First-principles data

NbVW2 (F-43m) by DFT-PBEsol => bulk resistivity at room temperature 6 micro-ohm cm